First-principles data

When a Zn atom (bonded to 4 O; 3.82 Å from the defect) at an O vacancy holding two H (charge 0; as two H on metals; the missing O was bonded to 2 In and 1 Ga; nearest metals Ga at 1.9 Å, In at 2.3 Å, In at 2.3 Å, In at 3.5 Å and Zn at 4.0 Å) in InGaZnO4 in a low-density amorphous state at 4.75 g/cm³ is calculated with HSE06 on r2SCAN geometries (remark: such values missed their lab check; a learned potential made the glass), the electric quadrupole interaction constant C_Q(⁶⁷Zn) is 22.5 MHz.
We ran transition-state theory with Eckart tunneling on ωB97M-V//ωB97X-D3(BJ) on the exchange reaction GeCl4(g) + SiH2Cl2(g) → GeHCl3(g) + SiHCl3(g) (remark: not checked against measurements) and found that its log10 of the reaction efficiency k/k_coll at 100 °C in the high-pressure limit is -29.1, its log10 of the reaction efficiency k/k_coll at 200 °C in the high-pressure limit is -24.1, its log10 of the reaction efficiency k/k_coll at 300 °C in the high-pressure limit is -20.9 and its log10 of the reaction efficiency k/k_coll at 400 °C in the high-pressure limit is -18.6.
We ran rev-vdW-DF2 on atomic H on Cp-precovered Rh(111) (1.9 Cp/nm²) (cell cross-section 1.57 nm^2) (remark: this method missed its lab check on clean surfaces) and found that its E_form (ref. H2(g)) is -0.50 eV.
We ran rev-vdW-DF2 on Si(CH3)2(OC(CH3)(CHC(CH3)(O))) adsorbed on Ir(111) (remark: this method missed its lab check) and found that its formation energy with CH4(g), H2O(g), SiH4(g) and H2(g) as reference species is 2.49 eV.
We ran r2SCAN+rVV10//rev-vdW-DF2 on the reaction CH3O* → HCHO* + H* on Si-terminated Mo3Si(110) (remark: the same calculation in rev-vdW-DF2 missed its lab check) and found that its activation energy from the adsorbed reactant is 1.23 eV.
We ran RPBE on a substitutional arsenic impurity at the silicon site (As_Si) in NiSi2 (Fm-3m, No. 225) (remark: not checked against measurements) and found that its diagonal component of the isotropic elastic dipole tensor, P11 = P22 = P33 (positive for lattice expansion) is 5.0 eV.
We ran B2GP-PLYP-D3(BJ)//ωB97X-D3(BJ) on gaseous RuCl3(NH2)⁻ (quartet, anion of: amidotrichlororuthenium) (remark: a ground state's spin is unsure) and found that its ΔEel(quartet → doublet) is 0.10 eV.
When one silver atom on an unsupported 1H-phase WS2 monolayer with one sulfur vacancy on the upper side is calculated with HSE06+rVV10 on r2SCAN+rVV10 geometries (remark: not checked against measurements), the through-sheet diffusion barrier from above, starting at the landing site is 7.17 eV and the crossing barrier from the lower face to the upper face, with the landed adatom as initial state is 5.63 eV.
When oxygen vacancy with incorporated chlorine near the interface between amorphous Al2O3 and the amorphous InGaZnO4 beneath it (in the amorphous Al2O3, 0.4 Å away from interface 2) is calculated with hybrid DFT (HSE06) (remark: one site in one model; not checked against measurements), the Cl binding energy at fixed charge state q = +1 (free-atom reference, positive = bound) is 2.95 eV.
We ran harmonic transition-state theory on r2SCAN+rVV10//rev-vdW-DF2 on the reaction Al(N(CH3)2)(acac)* → Al(acac)* + N(CH3)2* on Al/Ir-terminated IrAl(110) (acac: acetylacetonate) (remark: the same calculation in rev-vdW-DF2 missed its lab check on barriers) and found that its log10 k_fwd (s⁻¹) at 200 °C is 0.7, its log10 k_fwd (s⁻¹) at 300 °C is 2.7, its log10 k_fwd (s⁻¹) at 400 °C is 4.2 and its log10(k_rev/s⁻¹) at 300 °C, per site at unit coverages is 6.2.
We ran DFT (r2SCAN) on an O atom (bonded to 1 In and 2 Ga; 3.38 Å from the defect) at interstitial H (charge -1; as a hydroxyl; nearest metals Ga at 2.4 Å, In at 2.7 Å, In at 2.8 Å, Zn at 3.0 Å and In at 3.0 Å) in amorphous multicomponent oxide with In, Ga and Zn cations in a mole ratio of 1:1:2 (remark: not checked against measurements; a learned potential made the glass; it may ionize in a larger cell; metals trap two of the electrons, and in HSE06 such forms are almost never as stable as charge +1; includes a lasting rearrangement of the glass; without the cell's charged background, about 0.2 eV higher per unit of positive charge; with the core hole its sign may differ) and found that its initial-state ΔBE(O 1s) vs. the O mean in the defect-free film is 0.32 eV and its O 1s binding energy shift in the initial-state approximation, relative to the same atom without the defect is -0.07 eV.
When interstitial Fe inside the layer in free-standing monolayer 2H-MoSe2 is calculated with r2SCAN+rVV10 with spin–orbit coupling (remark: the same atoms are lower as another defect; such values missed their lab check), the (+/0) donor level above the valence band is 0.67 eV, the (+/0) donor level below the conduction band is 0.80 eV, the Fermi-level position of the +1/0 charge-state transition, with the vacuum level as zero is -4.81 eV, the (0/−) acceptor level above the valence band is 1.20 eV, the (0/−) acceptor level below the conduction band is 0.26 eV and the Fermi-level position of the 0/-1 charge-state transition, with the vacuum level as zero is -4.28 eV.